DFT results

ScInO3 in R-3 by r²SCAN shifted to the HSE06 gap => onset of direct absorption at 1 per μm 5.08 eV, calculated onset above band gap 0.21 eV, onset of direct absorption at 10 per μm 5.52 eV, direct absorption at 589 nm 0.00 per μm, efficiency of an ideal solar cell 0.5 μm thick by direct absorption 0.0 %
CsTlCdBr4 in P21/m by r²SCAN shifted to the HSE06 gap + SOC => onset of direct absorption at 1 per μm 4.24 eV, calculated onset above band gap 0.19 eV, onset of direct absorption at 10 per μm 4.45 eV, direct absorption at 589 nm 0.00 per μm, efficiency of an ideal solar cell 0.5 μm thick by direct absorption 0.0 %
Cs3Ca2MgCl9 in P-3m1 by r²SCAN+rVV10 shifted to the HSE06 gap => onset of direct absorption at 1 per μm 7.15 eV, calculated onset above band gap 0.27 eV, onset of direct absorption at 10 per μm 7.35 eV, direct absorption at 589 nm 0.00 per μm, efficiency of an ideal solar cell 0.5 μm thick by direct absorption 0.0 %
Ba3SrO4 in Cmmm by r²SCAN shifted to the HSE06 gap => onset of direct absorption at 1 per μm 3.71 eV, calculated onset above band gap 0.32 eV, onset of direct absorption at 10 per μm 4.91 eV, direct absorption at 589 nm 0.00 per μm, efficiency of an ideal solar cell 0.5 μm thick by direct absorption 0.7 %
Rb3Mg2I2Br5 in I4/mmm by r²SCAN+rVV10 shifted to the HSE06 gap => onset of direct absorption at 1 per μm 4.33 eV, calculated onset above band gap 0.24 eV, onset of direct absorption at 10 per μm 5.84 eV, direct absorption at 589 nm 0.00 per μm, efficiency of an ideal solar cell 0.5 μm thick by direct absorption 0.0 %
ScGa3N4 in Cm by r²SCAN shifted to the HSE06 gap => onset of direct absorption at 1 per μm 3.48 eV, calculated onset above band gap 0.09 eV, onset of direct absorption at 10 per μm 4.38 eV, direct absorption at 589 nm 0.00 per μm, efficiency of an ideal solar cell 0.5 μm thick by direct absorption 1.3 %
GdBiO3 in Cm by r²SCAN shifted to the HSE06 gap => onset of direct absorption at 1 per μm 4.30 eV, calculated onset above band gap 0.17 eV, onset of direct absorption at 10 per μm 4.89 eV, direct absorption at 589 nm 0.00 per μm, efficiency of an ideal solar cell 0.5 μm thick by direct absorption 0.0 %
C14H17NO3 in Cc by r²SCAN+rVV10 shifted to the HSE06 gap => onset of direct absorption at 1 per μm 3.98 eV, calculated onset above band gap 0.02 eV, onset of direct absorption at 10 per μm 3.98 eV, direct absorption at 589 nm 0.00 per μm, efficiency of an ideal solar cell 0.5 μm thick by direct absorption 0.0 %
LiCaMoO4Cl in P2_1/m by r²SCAN shifted to the HSE06 gap => onset of direct absorption at 1 per μm 5.78 eV, calculated onset above band gap 0.16 eV, onset of direct absorption at 10 per μm 5.98 eV, direct absorption at 589 nm 0.00 per μm, efficiency of an ideal solar cell 0.5 μm thick by direct absorption 0.0 %
CaCd3Cl8 in R-3m by r²SCAN+rVV10 shifted to the HSE06 gap => onset of direct absorption at 1 per μm 5.20 eV, calculated onset above band gap 0.19 eV, onset of direct absorption at 10 per μm 6.00 eV, direct absorption at 589 nm 0.00 per μm, efficiency of an ideal solar cell 0.5 μm thick by direct absorption 0.0 %
C19H17NO3 in P-1 by r²SCAN+rVV10 shifted to the HSE06 gap => onset of direct absorption at 1 per μm 2.80 eV, calculated onset above band gap 0.02 eV, onset of direct absorption at 10 per μm 2.85 eV, direct absorption at 589 nm 0.00 per μm, efficiency of an ideal solar cell 0.5 μm thick by direct absorption 4.6 %
Rb3H3P2O8 in C2/m by r²SCAN shifted to the HSE06 gap => onset of direct absorption at 1 per μm 8.12 eV, calculated onset above band gap 1.19 eV, onset of direct absorption at 10 per μm 8.85 eV, direct absorption at 589 nm 0.00 per μm, efficiency of an ideal solar cell 0.5 μm thick by direct absorption 0.0 %
MnTaNbO6 in P4_2nm by r²SCAN+U shifted to the HSE06 gap => onset of direct absorption at 1 per μm 2.98 eV, calculated onset above band gap 0.23 eV, onset of direct absorption at 10 per μm 3.25 eV, direct absorption at 589 nm 0.00 per μm, efficiency of an ideal solar cell 0.5 μm thick by direct absorption 4.6 %
Ra2MnNbO6 in I4/mmm by r²SCAN+U shifted to the HSE06 gap => onset of direct absorption at 1 per μm 2.98 eV, calculated onset above band gap 0.31 eV, onset of direct absorption at 10 per μm 4.16 eV, direct absorption at 589 nm 0.00 per μm, efficiency of an ideal solar cell 0.5 μm thick by direct absorption 4.3 %
C12H8N2O4Pd in P2_1/c by r²SCAN+rVV10 shifted to the HSE06 gap => onset of direct absorption at 1 per μm 3.55 eV, calculated onset above band gap 0.01 eV, onset of direct absorption at 10 per μm 4.43 eV, direct absorption at 589 nm 0.00 per μm, efficiency of an ideal solar cell 0.5 μm thick by direct absorption 1.0 %
ScSbO4 in C2/c by r²SCAN shifted to the HSE06 gap => onset of direct absorption at 1 per μm 4.51 eV, calculated onset above band gap 0.16 eV, onset of direct absorption at 10 per μm 5.17 eV, direct absorption at 589 nm 0.00 per μm, efficiency of an ideal solar cell 0.5 μm thick by direct absorption 0.0 %
RbKH2Br4 in I422 by r²SCAN+rVV10 shifted to the HSE06 gap => onset of direct absorption at 1 per μm 5.76 eV, calculated onset above band gap 0.02 eV, onset of direct absorption at 10 per μm 6.48 eV, direct absorption at 589 nm 0.00 per μm, efficiency of an ideal solar cell 0.5 μm thick by direct absorption 0.0 %
BiCoSeO6 in P-31c by r²SCAN+U shifted to the HSE06 gap => onset of direct absorption at 1 per μm 3.24 eV, calculated onset above band gap 0.19 eV, onset of direct absorption at 10 per μm 3.86 eV, direct absorption at 589 nm 0.00 per μm, efficiency of an ideal solar cell 0.5 μm thick by direct absorption 2.4 %
KBi(IO3)3(OH) in P-1 by r²SCAN shifted to the HSE06 gap => onset of direct absorption at 1 per μm 4.49 eV, calculated onset above band gap 0.05 eV, onset of direct absorption at 10 per μm 4.62 eV, direct absorption at 589 nm 0.00 per μm, efficiency of an ideal solar cell 0.5 μm thick by direct absorption 0.0 %
LiGaSiO4 in Pna2_1 by r²SCAN shifted to the HSE06 gap => onset of direct absorption at 1 per μm 6.77 eV, calculated onset above band gap 0.54 eV, onset of direct absorption at 10 per μm 7.31 eV, direct absorption at 589 nm 0.00 per μm, efficiency of an ideal solar cell 0.5 μm thick by direct absorption 0.0 %
Ba2CaO2F2 in I4/mmm by r²SCAN shifted to the HSE06 gap => onset of direct absorption at 1 per μm 5.47 eV, calculated onset above band gap 1.19 eV, onset of direct absorption at 10 per μm 6.10 eV, direct absorption at 589 nm 0.00 per μm, efficiency of an ideal solar cell 0.5 μm thick by direct absorption 0.0 %
6H-CdI2 in P-3m1 by r²SCAN+rVV10 shifted to the HSE06 gap => onset of direct absorption at 1 per μm 3.60 eV, calculated onset above band gap 0.45 eV, onset of direct absorption at 10 per μm 4.05 eV, direct absorption at 589 nm 0.00 per μm, efficiency of an ideal solar cell 0.5 μm thick by direct absorption 1.0 %
CsICl6 in C2/c by r²SCAN shifted to the HSE06 gap + SOC => onset of direct absorption at 1 per μm 2.81 eV, calculated onset above band gap 0.13 eV, onset of direct absorption at 10 per μm 2.84 eV, direct absorption at 589 nm 0.00 per μm, efficiency of an ideal solar cell 0.5 μm thick by direct absorption 6.6 %
Li2PbTa2O7 in I4/mmm by r²SCAN shifted to the HSE06 gap => onset of direct absorption at 1 per μm 4.83 eV, calculated onset above band gap 1.32 eV, onset of direct absorption at 10 per μm 5.05 eV, direct absorption at 589 nm 0.00 per μm, efficiency of an ideal solar cell 0.5 μm thick by direct absorption 0.0 %
BaPu2Cl8 in P-1 by r²SCAN+rVV10 shifted to the HSE06 gap => onset of direct absorption at 1 per μm 3.40 eV, calculated onset above band gap 0.06 eV, onset of direct absorption at 10 per μm 5.82 eV, direct absorption at 589 nm 0.00 per μm, efficiency of an ideal solar cell 0.5 μm thick by direct absorption 1.6 %
Rb2GdYS4 in P-3m1 by r²SCAN+rVV10 shifted to the HSE06 gap => onset of direct absorption at 1 per μm 3.71 eV, calculated onset above band gap 0.43 eV, onset of direct absorption at 10 per μm 3.92 eV, direct absorption at 589 nm 0.00 per μm, efficiency of an ideal solar cell 0.5 μm thick by direct absorption 0.9 %
NHS7 in Pnma by r²SCAN+rVV10 shifted to the HSE06 gap => onset of direct absorption at 1 per μm 3.97 eV, calculated onset above band gap 0.35 eV, onset of direct absorption at 10 per μm 4.20 eV, direct absorption at 589 nm 0.00 per μm, efficiency of an ideal solar cell 0.5 μm thick by direct absorption 0.2 %
Rb2AgPS4 in P-1 by r²SCAN+rVV10 shifted to the HSE06 gap => onset of direct absorption at 1 per μm 3.63 eV, calculated onset above band gap 0.19 eV, onset of direct absorption at 10 per μm 4.45 eV, direct absorption at 589 nm 0.00 per μm, efficiency of an ideal solar cell 0.5 μm thick by direct absorption 0.8 %
FeTaO4 in P2/c by r²SCAN+U shifted to the HSE06 gap => onset of direct absorption at 1 per μm 3.73 eV, calculated onset above band gap 0.09 eV, onset of direct absorption at 10 per μm 4.08 eV, direct absorption at 589 nm 0.00 per μm, efficiency of an ideal solar cell 0.5 μm thick by direct absorption 0.5 %
Tl2CuF4 in I4/mmm by r²SCAN shifted to the HSE06 gap => onset of direct absorption at 1 per μm 4.14 eV, calculated onset above band gap 0.57 eV, onset of direct absorption at 10 per μm 4.26 eV, direct absorption at 589 nm 0.00 per μm, efficiency of an ideal solar cell 0.5 μm thick by direct absorption 0.0 %
KCeSe2 in R-3m by r²SCAN+rVV10 shifted to the HSE06 gap => onset of direct absorption at 1 per μm 3.14 eV, calculated onset above band gap 0.20 eV, onset of direct absorption at 10 per μm 5.15 eV, direct absorption at 589 nm 0.00 per μm, efficiency of an ideal solar cell 0.5 μm thick by direct absorption 2.3 %
Y2Cu2O5 in C2/m by r²SCAN shifted to the HSE06 gap => onset of direct absorption at 1 per μm 3.46 eV, calculated onset above band gap 0.34 eV, onset of direct absorption at 10 per μm 3.48 eV, direct absorption at 589 nm 0.00 per μm, efficiency of an ideal solar cell 0.5 μm thick by direct absorption 1.3 %